Ni2Be6Si in I41/amd was studied in anisotropic Eliashberg theory in r2SCAN, where its superconducting temperature by anisotropic Eliashberg theory in r2SCAN equals 0.0 K.
Within anisotropic Eliashberg theory in r2SCAN, orthorhombic La3Ni in Pnma is found to have a superconducting temperature by anisotropic Eliashberg theory in r2SCAN of 3.8 K.
rhombohedral Ta2V3Ge in R-3m was studied in anisotropic Eliashberg theory in r2SCAN, where its superconducting temperature by anisotropic Eliashberg theory in r2SCAN equals 5.0 K.
hexagonal BeB2 in P6_3mc was studied in anisotropic Eliashberg theory in r2SCAN, where its superconducting temperature by anisotropic Eliashberg theory in r2SCAN equals 2.7 K.
hexagonal Cu2GeSb in P-6m2 was studied in anisotropic Eliashberg theory in r2SCAN, where its superconducting temperature by anisotropic Eliashberg theory in r2SCAN equals 1.8 K.
Within anisotropic Eliashberg theory in r2SCAN, tetragonal HoPt7Ge2 in I4/mmm is found to have a superconducting temperature by anisotropic Eliashberg theory in r2SCAN of 0.0 K.
Within anisotropic Eliashberg theory in r2SCAN, orthorhombic HfZr2Pd in Cmcm is found to have a superconducting temperature by anisotropic Eliashberg theory in r2SCAN of 5.1 K.
Nb6PbTe in P4/nmm was studied in anisotropic Eliashberg theory in r2SCAN, where its superconducting temperature by anisotropic Eliashberg theory in r2SCAN equals 4.5 K.